{"compound": "aluminum nitride (AlN)", "system": "lithium-for-aluminum substitution, charge +1, spin 3/2, about C3v symmetry, nucleus: N with 4 Al at 1.87 to 1.94 Å, 3.13 Å from the atom with the most spin", "method": "PBEsol on HSE06 geometries", "a_iso(¹⁴N) [MHz]": -0.01, "dipolar hyperfine coupling T of ¹⁴N (A∥ = A_iso + 2T) [MHz]": -0.09, "C_Q(¹⁴N) [MHz]": 0.01, "site spin magnetisation (Voronoi-cell integration) [electrons]": 0.028}
{"compound": "h-boron nitride", "space_group": "#194", "system": "boron-on-nitrogen antisite defect, at the measured lattice, charge -1, spin 1/2, about C3v symmetry, nucleus: N with 3 B at 1.44 to 1.45 Å, 4.08 Å from the atom with the most spin, mean of 3 alike", "method": "PBEsol on HSE06 geometries", "a_iso(¹⁴N) [MHz]": 0.32, "dipolar hyperfine coupling T of ¹⁴N (A∥ = A_iso + 2T) [MHz]": 0.21, "C_Q(¹⁴N) [MHz]": 0.10, "site spin magnetisation (Voronoi-cell integration) [electrons]": 0.004}
{"compound": "gallium nitride (GaN)", "system": "pair made of a magnesium-for-gallium substitution and a zinc-for-gallium substitution, charge 0, spin 1, about Cs symmetry, nucleus: N with 2 Ga at 1.92 Å, 1 Zn at 2.08 Å and 1 Mg at 2.09 Å, with the most spin", "method": "r²SCAN on HSE06 geometries", "remark": "probably depends on the cell's size; in a test radical the isotropic part was over 25% off the all-electron value", "a_iso(¹⁴N) [MHz]": 15.3, "dipolar hyperfine coupling T of ¹⁴N (A∥ = A_iso + 2T) [MHz]": 11.0}
{"compound": "cubic yttrium oxide", "system": "pair made of a nitrogen-for-oxygen substitution and a nitrogen-for-oxygen substitution, charge +3, spin 1/2, about C1 symmetry, nucleus: N with 1 N at 1.18 Å and 3 Y at 2.42 to 2.78 Å, part of the defect, 1.18 Å from the atom with the most spin", "method": "DD-PBE0 on HSE06 geometries", "a_iso(¹⁴N) [MHz]": 8.15, "dipolar hyperfine coupling T of ¹⁴N (A∥ = A_iso + 2T) [MHz]": 23.8, "C_Q(¹⁴N) [MHz]": 5.16, "site spin magnetisation (Voronoi-cell integration) [electrons]": 0.430}
{"compound": "disilicon dinitride oxide (Si2N2O)", "space_group": "#36", "system": "pair made of an aluminum-for-silicon substitution and a phosphorus-for-silicon substitution, charge -1, spin 1/2, about C1 symmetry, nucleus: N with 1 P at 1.71 Å and 2 Si at 1.73 to 1.74 Å, 1.71 Å from the atom with the most spin", "method": "HSE06", "remark": "this charge is never the stable one", "a_iso(¹⁴N) [MHz]": 14.7, "dipolar hyperfine coupling T of ¹⁴N (A∥ = A_iso + 2T) [MHz]": 1.41, "C_Q(¹⁴N) [MHz]": -3.08, "nuclear quadrupole coupling asymmetry η": 0.57, "site spin magnetisation (Voronoi-cell integration) [electrons]": 0.031, "integrated s spin density inside the atomic PAW sphere [electrons]": 0.005}
{"compound": "β-silicon nitride", "system": "rhodium-for-silicon substitution, charge -2, spin 3/2, about Cs symmetry, nucleus: N with 2 Si at 1.64 Å and 1 Rh at 2.04 Å, 2.04 Å from the atom with the most spin, mean of 2 alike", "method": "DD-PBE0 on HSE06 geometries", "a_iso(¹⁴N) [MHz]": 5.85, "dipolar hyperfine coupling T of ¹⁴N (A∥ = A_iso + 2T) [MHz]": 1.38, "C_Q(¹⁴N) [MHz]": -1.44, "site spin magnetisation (Voronoi-cell integration) [electrons]": 0.133}
{"compound": "quartz (silica)", "space_group": "#154", "system": "pair made of a nitrogen-for-oxygen substitution and the sodium interstitial, charge -1, spin 1/2, about C1 symmetry, nucleus: N with 2 Si at 1.62 to 1.63 Å and 1 Na at 2.28 Å, part of the defect, 4.49 Å from the atom with the most spin", "method": "HSE06", "remark": "this charge is never the stable one", "a_iso(¹⁴N) [MHz]": 0.88, "dipolar hyperfine coupling T of ¹⁴N (A∥ = A_iso + 2T) [MHz]": 0.23, "C_Q(¹⁴N) [MHz]": 1.29, "nuclear quadrupole coupling asymmetry η": 0.15, "site spin magnetisation (Voronoi-cell integration) [electrons]": 0.003, "p-orbital spin population in the atom's PAW sphere [electrons]": 0.002}
{"compound": "monoclinic ZrO2", "space_group": "P21/c", "system": "N on O's site next to Ta on Zr's site, charge -1, spin 1/2, on the O site with 4 Zr at a mean 2.21 Å, about C1 symmetry, nucleus: N with 1 Ta at 2.11 Å and 3 Zr at 2.12 to 2.19 Å, part of the defect, 2.11 Å from the atom with the most spin", "method": "r²SCAN on HSE06 geometries", "remark": "in a test radical the isotropic part was over 25% off the all-electron value", "a_iso(¹⁴N) [MHz]": -2.64, "dipolar hyperfine coupling T of ¹⁴N (A∥ = A_iso + 2T) [MHz]": 1.14}